cubic SrTiO3 in Pm-3m, As substituting for O, 1 in 24 | HSE06 hybrid DFT (remark: doubtful: the cell's symmetry or starting geometry may have kept it from a lower structure) | calculated widest gap near the Fermi level 0.555 eV | calculated gap between filled and empty levels 0.555 eV; vs observed: undoped SrTiO3 (cubic perovskite, Pm-3m): band gap = 3.3 eV (indirect, approximate)
ThCr2Si2-type Rh2SrAs2 | GGA-PBEsol | calculated band gap 0.00 eV
Sc3YMg3 in No. 176, (0001)-oriented surface, 13.1 Å film | GGA-PBEsol | surface energy 1.08 J/m2
Zn2BeTe3, (100)-oriented film, about 8 Å thick ({110} on the underlying cubic axes), with O for the outermost Te | r2SCAN meta-GGA | electron affinity 4.83 eV
Zn4Au3Mg in No. 12, (010)-oriented surface, 3.6 Å film | GGA-PBEsol (remark: doubtful) | density of states within about 0.2 eV of the Fermi level 0.349 states/eV per atom
InSbSe in No. 8, two-dimensional crystal, 2 layers | HSE03 | calculated smallest direct gap 1.644 eV
Mg2RuH6 in Fm-3m | SCAN (remark: doubtful: it includes the strain energy of another functional's geometry) | energy of formation -0.43 eV/atom
B1 CdS | DD-r²SCANH | calculated widest gap near the Fermi level 1.489 eV | calculated gap between filled and empty levels 1.489 eV; vs observed: CdS (P63mc): band gap = 2.4 eV (295 K)
FePO4 in No. 2, neutral Va_Fe center, 36-atom cell | r²SCAN+rVV10 (remark: doubtful: the run may have ended in a false, metastable or unconverged electronic or spin state) | calculated gap between filled and empty levels 0.608 eV
Mo4Nb, (010)-oriented film, about 9 Å thick ({110} on the underlying cubic axes), with Re for the outermost Mo | r2SCAN meta-GGA | density of states within about 0.2 eV of the Fermi level 0.809 states/eV per atom
L21 AlCo2Nb, Ga_Al center, 1 in 8 | r2SCAN meta-GGA | substitution energy 0.45 eV
Ga3In4P6As in No. 8, neutral Va_In center (site 2 of 4), 42-atom cell, from the pure elements | OFR2 (remark: doubtful: it includes the strain energy of another functional's geometry) | defect formation energy 2.91 eV
HgCu2SiSeSTe2 in No. 8 | AM05 | energy of formation -0.14 eV/atom
Ir2YSi2 in No. 129, neutral Ir_Y center, 30-atom cell, from the pure elements | GGA-PBEsol | defect formation energy 4.73 eV
NaCl-type KBr, (001)-oriented surface, 9.8 Å film | HSE06 hybrid DFT | electron affinity 1.30 eV; vs observed: KBr (Fm-3m): electron affinity = 0.8 eV
WNb, (111)-oriented film, about 7 Å thick | GGA-PBEsol | work function 3.48 eV
AuPdPtTi in No. 119, (100)-oriented surface, 5.9 Å film | mBEEF (remark: doubtful: it includes the strain energy of another functional's geometry) | surface energy 2.04 J/m2
VTi2HfSe8, P_Se center (next to 1 Hf and 2 Ti) in a sheet, 1 in 16 | GGA-PBEsol | density of states within about 0.4 eV of the Fermi level 0.413 states/eV per atom | spin polarisation near the Fermi level 35.55 % | net spin moment of the cell 1.698 μB | largest spin moment on one atom 0.817 μB
ordered GeS0.5Se0.5 in No. 156, Bi_Se center, 1 in 9 | rVV10 | lattice constant a 3.786 Å | lattice constant c 7.985 Å | mean distance from the doped site to its 3 nearest neighbours 2.809 Å | change in volume per atom 0.760 %
ordered AgCl0.75Br0.25 in No. 121, S_Cl center (site 2 of 2), 1 in 12 | HSE06 hybrid DFT (remark: doubtful: the k-mesh, or the interpolation on it, may be too coarse) | substitution energy 2.17 eV
CuPdHfSi2 in No. 119, (100)-oriented surface, 5.6 Å film | DFT-LDA (remark: doubtful: it includes the strain energy of another functional's geometry) | surface energy 2.36 J/m2
RhSi2 in Cmce, neutral Si interstitial, 48-atom cell | HSE06 hybrid DFT | density of states within about 0.4 eV of the Fermi level 0.212 states/eV per atom
Al3PtIrW3 in No. 143 | PET-OMAD-S (machine-learned potential) | bulk modulus 225 GPa
Ga2ZnCu9 in No. 123, neutral Va_Zn center, 48-atom cell | HSE06 hybrid DFT | density of states within about 0.4 eV of the Fermi level 0.218 states/eV per atom